Calculated properties

amorphous HfO2 with 6.7×10¹⁴ OH/cm², reaction C2H3O2* + H2O → AcOH + OH* at a full inhibitor layer of acetic acid (bound by AcOH + OH* → C2H3O2* + H2O; 6.7 per nm²), 1.19 nm² cell, gas at 10 Pa by transition-state theory on ωB97M-V//r2SCAN+rVV10 (remark: r2SCAN+rVV10 missed its lab check on layers' densities and losses; one patch of a glass that a learned potential made; with estimated vibrations) -> Arrhenius activation energy for desorption of the gaseous product at 250 °C 0.68 eV, 250 °C desorption rate constant of the gaseous product, as log10(k/s⁻¹) 10.5
methylated a-SiO2 (SiOCH model) with 2.8 Si-CH3 and 1.4 OH per nm², reaction O-H* + Co(iPr-amd)2 → O-Co(iPr-amd)* + HiPr-amd (Co(iPr-amd)2 = bis(N,N'-diisopropylacetamidinato)cobalt) at a full inhibitor layer of (dimethylamino)trimethylsilane (bound by SiMe3(NMe2) + H* → SiC3H9* + C2H7N; 0.7 per nm²), 1.45 nm² cell, gas at 10 Pa by transition-state theory on optB88-vdW//r2SCAN+rVV10 (remark: not checked against measurements; its electronic state is in doubt; one patch of a glass that a learned potential made; the slab may have a lower form; with estimated vibrations) -> Arrhenius activation energy for desorption of the gaseous product at 250 °C 1.33 eV, 250 °C desorption rate constant of the gaseous product, as log10(k/s⁻¹) 6.7
Si(110) surface with each topmost Si atom capped by one hydrogen atom, reaction Si-H* + Hf(MeCp)2Me(OMe) → Si-Hf(MeCp)2(OMe)* + CH4 (Hf(MeCp)2Me(OMe) = methoxo(methyl)bis(methylcyclopentadienyl)hafnium), 1.25 nm² cell, gas at 10 Pa by transition-state theory on optB88-vdW//r2SCAN+rVV10 (remark: not checked against measurements) -> Arrhenius activation energy for desorption of the gaseous product at 250 °C 0.13 eV, 250 °C desorption rate constant of the gaseous product, as log10(k/s⁻¹) 11.9
TiN (100), bare, reaction [C2H6N]* + Mo(cht)(CO)3 → [C2H6N]Mo(cht)(CO)2* + CO (Mo(cht)(CO)3 = tricarbonyl(cycloheptatriene)molybdenum) at a full inhibitor layer of bis(dimethylamino)dimethylsilane (bound by SiMe2(NMe2)2 → SiC4H12N* + C2H6N*; 1.1 per nm²), 1.78 nm² cell, gas at 10 Pa by transition-state theory on rev-vdW-DF2//r2SCAN+rVV10 (remark: not checked against measurements; with estimated vibrations) -> Arrhenius activation energy for desorption of the gaseous product at 250 °C 0.91 eV